HfTiTa₈Mo₂ in P1̄, #2
functional: WC
remark: doubtful: it includes the strain energy of another functional's geometry
energy of mixing from TiTa4Mo and HfTa4Mo in the C2/m structure: 4.457 meV/atom